Ga2MnGeO6 [P-6m2, No. 187] was studied in PBE, where its density of states within about 0.2 eV of the Fermi level equals 0.126 states/eV per atom, its spin polarisation near the Fermi level equals 19.79 % and its largest spin moment on one atom equals 3.373 μB.

Within WC, a two-dimensional (2D) nanosheet of VSnS2Se2 is found to have a density of states within about 0.2 eV of the Fermi level of 0.374 states/eV per atom, a spin polarisation near the Fermi level of 30.91 % and a largest spin moment on one atom of 0.489 μB.

BAlAs2 [P-3m1] was studied in r²SCAN+D3(BJ), where its density of states within about 0.2 eV of the Fermi level equals 0.332 states/eV per atom and its mean Fermi velocity equals 9.358 10⁵ m/s.

Bi2RuFeO6 (bismuth ruthenium iron oxide) [P4/mmm, No. 123] was studied in LDA, where its density of states within about 0.2 eV of the Fermi level equals 0.521 states/eV per atom, its spin polarisation near the Fermi level equals -38.83 % and its largest spin moment on one atom equals 3.020 μB.

Within PBE, AlAs (aluminum arsenide) [R-3m, No. 166] is found to have a density of states within about 0.2 eV of the Fermi level of 0.418 states/eV per atom and a mean Fermi velocity of 7.356 10⁵ m/s.

PtTi3Si4 (platinum titanium silicide) [Amm2, No. 38] was studied in r2SCAN, where its density of states within about 0.2 eV of the Fermi level equals 0.562 states/eV per atom.

TiBiFe2O6 (titanium bismuth iron oxide) [R3, No. 146] (at 6 gigapascals) was studied in PBE, where its density of states within about 0.2 eV of the Fermi level equals 0.738 states/eV per atom and its largest spin moment on one atom equals 3.558 μB.

B1 ScN (at 5 gigapascals) was studied in LDA, where its density of states within about 0.2 eV of the Fermi level equals 0.036 states/eV per atom.

ZrNb3Si4 (zirconium niobium silicide) [Pm, No. 6] was studied in PBE, where its density of states within about 0.2 eV of the Fermi level equals 0.561 states/eV per atom.

Within PW91, BaSnNb2O6 [P4/mmm] is found to have a density of states within about 0.2 eV of the Fermi level of 0.309 states/eV per atom.

HfZr2TiN4 [Pmm2] (+1% biaxial strain in the (001) plane) was studied in r2SCAN, where its density of states within about 0.2 eV of the Fermi level equals 0.290 states/eV per atom, its energy relative to the unstrained cell equals 3.886 meV/atom and its mean in-plane stress, positive in tension equals 5.650 GPa.

Within PBE, intermetallic Ni2PtPd [C2/m, No. 12] (under biaxial strain of -3% in the (001) plane) is found to have a density of states within about 0.2 eV of the Fermi level of 1.389 states/eV per atom, a mean Fermi velocity of 2.715 10⁵ m/s, a spin polarisation near the Fermi level of -64.20 % and a largest spin moment on one atom of 0.792 μB.

Within RPBE, AgAuGa2O4 (silver gold gallium oxide) [P-6m2, No. 187] (remark: doubtful) is found to have a density of states within about 0.2 eV of the Fermi level of 0.038 states/eV per atom.

Within rSCAN, a sheet of NiSBr is found to have a density of states within about 0.2 eV of the Fermi level of 0.588 states/eV per atom.

Within PBE, intermetallic AuSn3 [Fm-3m, No. 225] is found to have a density of states within about 0.2 eV of the Fermi level of 0.474 states/eV per atom.

Within PBE, Cd2MnZnO4 [Cm] is found to have a density of states within about 0.2 eV of the Fermi level of 0.125 states/eV per atom, a spin polarisation near the Fermi level of 69.52 % and a largest spin moment on one atom of 4.241 μB.

Within r2SCAN, ordered Nb0.5Ta0.5Mo [Fm-3m, No. 225] is found to have a density of states within about 0.2 eV of the Fermi level of 0.561 states/eV per atom and a mean Fermi velocity of 8.265 10⁵ m/s.

Within PBE, CdCrSTe [P3m1, No. 156] (-0.5% uniaxial deformation along [1-100]) is found to have a density of states within about 0.2 eV of the Fermi level of 0.489 states/eV per atom, a mean Fermi velocity of 3.660 10⁵ m/s, a spin polarisation near the Fermi level of 9.85 % and a largest spin moment on one atom of 3.771 μB.

Within WC, a two-dimensional (2D) nanosheet of Zr2VTiSe8 (zirconium vanadium titanium selenide) (remark: doubtful) is found to have a density of states within about 0.2 eV of the Fermi level of 0.388 states/eV per atom.

Within PBE, Si5C4Ge [Cm] (+4.5% shear strain between [100] and [010]) is found to have a density of states within about 0.2 eV of the Fermi level of 0.112 states/eV per atom, an energy relative to the unstrained cell of 6.349 meV/atom and a shear stress of 3.735 GPa.

Ta3Nb2C5 [C2/m] (+1.2% biaxial strain in the (010) plane) was studied in PBEsol, where its density of states within about 0.2 eV of the Fermi level equals 0.339 states/eV per atom, its energy relative to the unstrained cell equals 5.891 meV/atom and its mean in-plane stress, positive in tension equals 7.784 GPa.

NbMoN2 (niobium molybdenum nitride) [P-3m1, No. 164] (under biaxial strain of +2.4% in the (10-10) plane) was studied in r2SCAN, where its density of states within about 0.2 eV of the Fermi level equals 0.424 states/eV per atom, its mean Fermi velocity equals 5.570 10⁵ m/s, its energy relative to the unstrained cell equals 25.32 meV/atom and its mean in-plane stress, positive in tension equals 15.60 GPa.

Within PBE, ordered TiSi0.75Ge0.25 [P2/m, No. 10] is found to have a density of states within about 0.2 eV of the Fermi level of 0.533 states/eV per atom.

Within r²SCAN+D3(BJ), In2Al2N3Sb [P3m1] is found to have a density of states within about 0.2 eV of the Fermi level of 0.122 states/eV per atom.

Within rev-vdW-DF2, MoVTe4 (molybdenum vanadium telluride) [P-6m2, No. 187] is found to have a density of states within about 0.2 eV of the Fermi level of 0.301 states/eV per atom, a spin polarisation near the Fermi level of -24.96 % and a largest spin moment on one atom of 0.858 μB.

CoSe (cobalt selenide) [P6_3/mmc, No. 194] (at 4 gigapascals) was studied in r2SCAN, where its density of states within about 0.2 eV of the Fermi level equals 0.742 states/eV per atom and its mean Fermi velocity equals 2.999 10⁵ m/s.

intermetallic Fe2CoNi [R3m, No. 160] was studied in r2SCAN, where its density of states within about 0.2 eV of the Fermi level equals 0.902 states/eV per atom, its mean Fermi velocity equals 2.870 10⁵ m/s, its spin polarisation near the Fermi level equals -71.24 % and its largest spin moment on one atom equals 2.830 μB.

ScPSe2Te2 [P-6m2, No. 187] was studied in rSCAN, where its density of states within about 0.2 eV of the Fermi level equals 0.622 states/eV per atom.

ordered Sn0.5Ge0.5Pb2 [P3m1, No. 156] (at 1 gigapascals) was studied in r2SCAN, where its density of states within about 0.2 eV of the Fermi level equals 0.188 states/eV per atom.

Within PBEsol, HfZrN (hafnium zirconium nitride) [Cmmm, No. 65] (using the HfTiN cell parameters) is found to have a density of states within about 0.2 eV of the Fermi level of 0.480 states/eV per atom.

Within PBEsol, intermetallic Ni3Ag2CuSn2 [Pmm2, No. 25] (+3% (001) biaxial strain, out-of-plane dimension fixed) is found to have a density of states within about 0.2 eV of the Fermi level of 0.543 states/eV per atom, an energy relative to the unstrained cell of 21.43 meV/atom and a mean in-plane stress, positive in tension of 7.414 GPa.

Be3AlPBi2 [P-6m2, No. 187] was studied in r2SCAN, where its density of states within about 0.2 eV of the Fermi level equals 0.224 states/eV per atom.